calcite-type MgCO3
functional: DD-RSH-CAM
theoretical E_gap: 10.20 eV

Nb2SiI2 [P-3m1]
functional: r²SCAN+rVV10
enthalpy of formation: -0.42 eV atom⁻¹

BaAgPb3 [#107]
functional: r²SCAN with spin-orbit coupling
average spin splitting at the Fermi level (r2SCAN): 189 meV

InF3 [#167]
functional: HSE06
electronic dielectric constant: 2.03
lowest zone-center optical phonon frequency: 76 cm-1
maximum phonon frequency ω_max at Γ (with NAC): 618 cm-1

Zn2GaO2(BO3) [#55]
functional: an optimally tuned hybrid (PBE-based, with a spin-orbit correction)
theoretical Eg^dir − Eg (optimally tuned hybrid): 0.05 eV

Sr2MgWN4 [#82]
functional: r2SCAN
enthalpy of formation: -1.07 eV atom⁻¹

BaAlSiH [#156]
functional: DD-RSH-CAM with spin-orbit coupling
theoretical DD-RSH-CAM direct–fundamental gap difference Eg,dir − Eg: 0.44 eV

BaSrGa4 [#191]
functional: PBEsol with the coupling to phonons
Sommerfeld coefficient: 12.96 mJ/(mol K²)

CaMgZn [#62], wavelength: 350, thickness: 10
functional: PBEsol, for the best-conducting or the mean polarisation
lowest plasmon energy (best-conducting or mean polarization): 10.38 eV

Li2BaGeSe4 [#121]
functional: r²SCAN+rVV10 with independent particles and HSE06's gap, at long wavelengths
Δn(ω→0) in the IPA: 0.028
index of refraction n(λ → ∞) at the independent-particle level: 2.31

LaScN2 [#166]
functional: r2SCAN
electronic dielectric constant: 12.28
lowest optic-mode frequency ω_opt,min: 42 cm-1
maximum phonon frequency ω_max at Γ (with NAC): 554 cm-1
maximum refractive index n over all polarization directions: 3.65
largest principal value of Z*(Sc): 4.18 e

PbSn3Te4 [Pm-3m]
functional: r2SCAN
G: 29 GPa
Young modulus: 72 GPa

NaI [#225]
functional: a fit to the RPA's screening (on r²SCAN's bands)
screening wave vector: 1.13 Å⁻¹

Rb2MgGeCl6 [Pmc21]
functional: r²SCAN+rVV10
theoretical E_gap: 2.95 eV

RbMnS2 [#15]
functional: r²SCAN+rVV10
maximum on-site magnetic moment: 3.19 μ_B
magnetization: 0.00 T
energy advantage of parallel spin alignment over the best alternative arrangement: -170 meV per magnetic atom

BaTcRuB2 [#119]
functional: r2SCAN
cell volume per atom: 18.4 A^3/atom